compound, system, theory, remark, "segregation energy E_seg (zero: solute substituting in bulk RuAl, negative: bound) [eV]"
Ti replacing Ru at the Σ7 (321) symmetric tilt boundary about [-111] in CsCl-type RuAl, "solute at the Ru site with the most free volume, 1 atom per 1.00 nm²", DFT (r2SCAN), not checked against measurements, -0.26